cubic yttrium oxide, fluorine at the oxygen position paired with fluorine at the oxygen position, charge +1, spin 1/2, about C1 symmetry, nucleus: Y with 6 O at 2.28 to 2.33 Å, 3.89 Å from the atom with the most spin by HSE06 (remark: hardly checked against measurements for such a metal; this charge is never the stable one; the orbital term is left out, and may be large; the isotropic part lacks core polarization) -> isotropic hyperfine constant a of yttrium-89 -19.0 MHz, anisotropic ⁸⁹Y hyperfine parameter b (A∥ = a + 2b) -1.11 MHz